First-principles data

Calculations on Pb2TiS3Se3 (space group P3m1) with DFT (LDA) yield a V/N of 22.1 Å3/atom. Calculations on SrSnN₂ (space group I4̄2d) with PET-OMat-S+D3(BJ) (machine-learned potential) yield a V/N of 17.0 Å3/atom. Calculations on LaRu₂SiAs (space group I4mm) (at 2 gigapascals) with r2SCAN+SOC yield a V/N of 17.9 Å3/atom. With PET-OMat-S (machine-learned potential), we obtain for BaAuCdGe2 (space group I-4m2) a V/N of 24.5 Å3/atom.